C_N substitutional defect in the TiN(001)/m-HfO2(010)/TiN(001) heterostructure with 3.7 O/nm² in excess, site in the electrode's interface layer (interface 1), CN(Ti) = 5, 9.4×10¹³ cm⁻²; HSE06 (remark: one site in one model; not checked against measurements); formation energy at the electrode Fermi level, referenced to graphite and molecular N2 1.93 eV